rev-vdW-DF2 run on ring fragment cyclo[C(CH(CH3)2)CH2CH2C(CH3)CHCH] adsorbed on the Ru(10-15) facet finished: shortest bond from adsorbate C to surface Ru = 2.18 Å, shortest bond from adsorbate H to surface Ru = 1.95 Å, longest C-C bond length within the adsorbate = 1.54 Å